When LaSbP2 (space group Cm) is calculated with r²SCAN, the Sb NQCC (absolute value) is 298 MHz and the maximum antimony nuclear quadrupole resonance (NQR) frequency is 86.5 MHz.